Computed values

crystal & system & method & remark & result \\
\hline
the gas-phase dissociation AlMe2(NEtMe) → AlMe2 + NEtMe & - & B2GP-PLYP-D3(BJ)//ωB97X-D3(BJ) & not checked against measurements & D_0 4.04 eV \\
amorphous In-Ga oxide (In:Ga = 1:1) & O atom (bonded to 2 In and 1 Ga; to 1 In and 2 Ga without the defect; 2.96 Å from the defect) at interstitial H (charge +1; as a hydroxyl; nearest metals Ga at 2.3 Å, Ga at 2.3 Å, Ga at 2.5 Å, Ga at 2.9 Å and In at 3.2 Å) & r2SCAN & such values missed their lab check; a learned potential made the glass & C_Q(¹⁷O) 3.48 MHz; electric field gradient asymmetry parameter 0.59 \\